Calculated properties

Heusler LiNi₂Ge (Fm3̄m, cubic) by LDA → average DOS within approximately ±0.2 eV of the Fermi level 0.600 states/eV per atom, average electron speed at the Fermi level 4.970 10⁵ m/s
C15 SrIr₂, +1.5% (001) biaxial strain by LDA → average DOS within approximately ±0.2 eV of the Fermi level 1.076 states/eV per atom
LuCdGe (P6₃/mmc, hexagonal), cell parameters taken from LuAuGe by PBE → average DOS within approximately ±0.2 eV of the Fermi level 0.400 states/eV per atom
W₃Nb (Pm3̄m, cubic) by revTPSS → average DOS within approximately ±0.2 eV of the Fermi level 1.452 states/eV per atom, average electron speed at the Fermi level 3.487 10⁵ m/s
MoP (P6̄m2, hexagonal), +1.6% uniaxial strain parallel to [0001] by r2SCAN → average DOS within approximately ±0.2 eV of the Fermi level 0.361 states/eV per atom, average electron speed at the Fermi level 6.538 10⁵ m/s, strain energy per atom 4.880 meV per atom, uniaxial stress (+ tensile, − compressive) 6.677 GPa
Ge₂SiC (P4̄m2, tetragonal) by r2SCAN → average DOS within approximately ±0.2 eV of the Fermi level 0.042 states/eV per atom
D022 NbAl₃ by PBEsol → average DOS within approximately ±0.2 eV of the Fermi level 0.163 states/eV per atom, average electron speed at the Fermi level 2.930 10⁵ m/s, VRH shear modulus G 110.6 GPa, Young's modulus E in the Hill approximation 260.1 GPa, elastic constant C11 257.8 GPa, elastic constant C12 101.7 GPa
L11 PtCu (R3̄m, rhombohedral), 6 GPa by r2SCAN → average DOS within approximately ±0.2 eV of the Fermi level 0.377 states/eV per atom, average electron speed at the Fermi level 8.196 10⁵ m/s
Nb2AlC MAX phase (P63/mmc) by PW91 → average DOS within approximately ±0.2 eV of the Fermi level 0.399 states/eV per atom
ZrMo (Pm-3m), on the lattice of TiMo by optB88-vdW → average DOS within approximately ±0.2 eV of the Fermi level 1.263 states/eV per atom, average electron speed at the Fermi level 5.481 10⁵ m/s, Drude plasma energy ħω_p averaged over directions 9.580 eV, orientation-averaged ρλ product 3.879 10⁻¹⁶ Ω m²
anti-NiAs-type NbN, biaxially strained by +2.4% in the (0001) plane, cell otherwise fixed by r2SCAN → average DOS within approximately ±0.2 eV of the Fermi level 0.195 states/eV per atom, average electron speed at the Fermi level 4.555 10⁵ m/s, strain energy per atom 30.24 meV per atom, avg. in-plane stress (+ = tension) 17.95 GPa
Cu by rVV10 → average DOS within approximately ±0.2 eV of the Fermi level 0.307 states/eV per atom, average electron speed at the Fermi level 10.90 10⁵ m/s, Drude plasma energy ħω_p averaged over directions 8.889 eV, orientation-averaged ρλ product 6.829 10⁻¹⁶ Ω m²; vs observed: plasma energy 8.9 eV
TaHfC₂ (R3̄m, rhombohedral) by LAK → average DOS within approximately ±0.2 eV of the Fermi level 0.246 states/eV per atom, average electron speed at the Fermi level 8.389 10⁵ m/s
Nb, 1.5 GPa by PBE → average DOS within approximately ±0.2 eV of the Fermi level 1.536 states/eV per atom, average electron speed at the Fermi level 5.553 10⁵ m/s
ε-ZrH2 (I4/mmm) by PBE → average DOS within approximately ±0.2 eV of the Fermi level 0.210 states/eV per atom, average electron speed at the Fermi level 4.300 10⁵ m/s, Drude plasma energy ħω_p averaged over directions 3.584 eV, ħω_p,ab 3.523 eV, Drude plasma frequency for light polarized along c 3.703 eV, orientation-averaged ρλ product 20.09 10⁻¹⁶ Ω m²
hcp Hf by PBEsol → average DOS within approximately ±0.2 eV of the Fermi level 0.797 states/eV per atom, average electron speed at the Fermi level 3.534 10⁵ m/s, Drude plasma energy ħω_p averaged over directions 4.240 eV, ħω_p,ab 4.153 eV, Drude plasma frequency for light polarized along c 4.409 eV, orientation-averaged ρλ product 13.56 10⁻¹⁶ Ω m²